DFT results

When tetragonal Ca2NiPd3Sb4 (space group P-4m2) is calculated with DFT-r2SCAN, the EFG Vzz (Ca) is 0.68 ×10²¹ V/m², the ηQ(Ca) is 0.03, the modulus of the calcium nuclear quadrupole coupling e²Qq/h is 0.673 MHz, the Ca NQR frequency ν_NQR (highest line) is 0.144 MHz, the EFG Vzz (Ni) is -0.51 ×10²¹ V/m² and the ηQ(Ni) is 0.00. We ran DFT-r2SCAN on orthorhombic Cu3VSe2S2 (space group Cmm2) and found that its EFG Vzz (V) is 0.73 ×10²¹ V/m², its ηQ(V) is 0.82, its modulus of the vanadium nuclear quadrupole coupling e²Qq/h is 0.914 MHz, its V NQR frequency ν_NQR (highest line) is 0.182 MHz, its EFG Vzz (Se) is -2.63 ×10²¹ V/m² and its ηQ(Se) is 0.17. When triclinic C6H5IN2O2 (space group P-1) is calculated with r2SCAN+rVV10, the EFG Vzz (I) is 109 ×10²¹ V/m², the ηQ(I) is 0.12, the modulus of the iodine nuclear quadrupole coupling e²Qq/h is 1805 MHz and the I NQR frequency ν_NQR (highest line) is 540 MHz. When tetragonal Ca5MgCu (space group P4/mmm) is calculated with DFT-r2SCAN, the EFG Vzz (Mg) is -1.16 ×10²¹ V/m², the ηQ(Mg) is 0.00, the modulus of the magnesium nuclear quadrupole coupling e²Qq/h is 5.60 MHz, the Mg NQR frequency ν_NQR (highest line) is 1.68 MHz, the EFG Vzz (Cu) is -2.80 ×10²¹ V/m² and the ηQ(Cu) is 0.00. We ran DFT-r2SCAN on CsErP2O7 (space group P21/c) and found that its EFG Vzz (Cs) is -6.61 ×10²¹ V/m², its ηQ(Cs) is 0.47, its modulus of the cesium nuclear quadrupole coupling e²Qq/h is 0.549 MHz and its Cs NQR frequency ν_NQR (highest line) is 0.115 MHz. We ran r2SCAN+rVV10 on monoclinic ordered SiTe0.5Se1.5 (space group Cm) and found that its EFG Vzz (Si) is -0.41 ×10²¹ V/m², its ηQ(Si) is 0.82, its EFG Vzz (Te) is -56.4 ×10²¹ V/m² and its ηQ(Te) is 0.41. We ran r2SCAN+rVV10 on orthorhombic Cs2CdHfS4 (space group Fddd) and found that its EFG Vzz (Hf) is 3.83 ×10²¹ V/m², its ηQ(Hf) is 0.80, its modulus of the hafnium nuclear quadrupole coupling e²Qq/h is 312 MHz, its Hf NQR frequency ν_NQR (highest line) is 62.2 MHz, its EFG Vzz (S) is 7.01 ×10²¹ V/m² and its ηQ(S) is 0.18. We ran DFT-r2SCAN on monoclinic Ti4ZnSn (space group C2/m) and found that its EFG Vzz (Zn) is 7.24 ×10²¹ V/m², its ηQ(Zn) is 0.17, its modulus of the zinc nuclear quadrupole coupling e²Qq/h is 21.4 MHz, its Zn NQR frequency ν_NQR (highest line) is 6.38 MHz, its EFG Vzz (Sn) is -4.11 ×10²¹ V/m² and its ηQ(Sn) is 0.46. When Li2FeV(PO4)2(OH)2 (space group P-1) is calculated with r2SCAN+U, the EFG Vzz (V) is 8.13 ×10²¹ V/m², the ηQ(V) is 0.68, the modulus of the vanadium nuclear quadrupole coupling e²Qq/h is 10.2 MHz, the V NQR frequency ν_NQR (highest line) is 2.08 MHz, the EFG Vzz (H) is 3.56 ×10²¹ V/m² and the ηQ(H) is 0.06. When hexagonal Mg3Rh2AgIn3 (space group P-62m) is calculated with DFT-r2SCAN, the EFG Vzz (Ag) is 6.58 ×10²¹ V/m², the ηQ(Ag) is 0.00, the EFG Vzz (In) is -6.61 ×10²¹ V/m², the ηQ(In) is 0.62, the modulus of the indium nuclear quadrupole coupling e²Qq/h is 123 MHz and the In NQR frequency ν_NQR (highest line) is 19.9 MHz. When tetragonal Mg30ZnCrO32 (space group P4/mmm) is calculated with r2SCAN+U, the EFG Vzz (Zn) is -6.30 ×10²¹ V/m², the ηQ(Zn) is 0.00, the modulus of the zinc nuclear quadrupole coupling e²Qq/h is 18.6 MHz, the Zn NQR frequency ν_NQR (highest line) is 5.58 MHz, the EFG Vzz (Cr) is -9.69 ×10²¹ V/m² and the ηQ(Cr) is 0.00. We ran DFT-r2SCAN on rhombohedral NaSr3RuO6 (space group R-3c) and found that its EFG Vzz (O) is 6.27 ×10²¹ V/m², its ηQ(O) is 0.13, its modulus of the oxygen nuclear quadrupole coupling e²Qq/h is 3.88 MHz and its O NQR frequency ν_NQR (highest line) is 1.16 MHz.